According to MACE-MPA-0 (machine-learned potential), the (100) surface of Ta4N5 (I4/m) (6.8 Å film) has a specific surface energy of 1.9 J/m².
According to LDA, Sn on the Al site in B8 aluminium phosphide (substituted fraction x = 1/36) has a N(E) within ~0.4 eV of E_F of 0.198 states/eV per atom.
According to HSEsol, a two-dimensional crystal of YSI has a calculated largest E_g near the Fermi energy of 3.721 eV and a calculated electronic gap between occupied and empty levels of 3.721 eV.
According to PBEsol, IrCuZnGa (I-4m2, No. 119) (remark: without LO-TO splitting) has a highest Γ-point phonon frequency of 214 1/cm.